Simulation summary

* amorphous SiO2 with 4.1 OH/nm², (cyclopentadienyl)tris(dimethylamido)hafnium adsorbed on a full inhibitor layer of butanoic acid (bound by nPrCOOH + OH* → C4H7O2* + H2O; 3.4 per nm²), less one molecule per cell,, 1.45 nm² cell: transition-state theory on rev-vdW-DF2//r²SCAN+rVV10 (remark: not checked against measurements; one patch of a glass that a learned potential made; the slab has a lower form; with estimated vibrations) molecular desorption activation energy from the local Arrhenius slope at 250 °C 0.99 eV, log10(k_des/s⁻¹) for molecular desorption at 150 °C 7.3, log10(k_des/s⁻¹) for molecular desorption at 250 °C 9.6, log10(k_des/s⁻¹) for molecular desorption at 350 °C 11.1
* amorphous Si3N4, surface groups: 4.3 NH2/nm² + 4.3 NH/nm², (cyclopentadienyl)trimethoxohafnium adsorbed on a full inhibitor layer of acetylacetone (enol) (bound by Hacac + NH2* → C5H7O2* + NH3; 3.4 per nm²), 1.16 nm² cell: transition-state theory on optB88-vdW//r²SCAN+rVV10 (remark: not checked against measurements; one patch of a glass that a learned potential made; the slab has a lower form; with estimated vibrations) molecular desorption activation energy from the local Arrhenius slope at 250 °C 0.99 eV, log10(k_des/s⁻¹) for molecular desorption at 150 °C 6.5, log10(k_des/s⁻¹) for molecular desorption at 250 °C 8.8, log10(k_des/s⁻¹) for molecular desorption at 350 °C 10.3
* bare W(110) surface, bis(ethylbenzene)molybdenum adsorbed on a full inhibitor layer of 3-hexyne (bound by hexyne → C6H9* + ½ H2; 3.4 per nm²), 1.48 nm² cell: transition-state theory on optB88-vdW//r²SCAN+rVV10 (remark: not checked against measurements; a structure isn't fully relaxed; with estimated vibrations) molecular desorption activation energy from the local Arrhenius slope at 250 °C 0.96 eV, log10(k_des/s⁻¹) for molecular desorption at 150 °C 6.9, log10(k_des/s⁻¹) for molecular desorption at 250 °C 9.2, log10(k_des/s⁻¹) for molecular desorption at 350 °C 10.6